VW2N3 (R32) by LDA (VWN) → density of states within about 0.2 eV of the Fermi level 0.521 states/eV per atom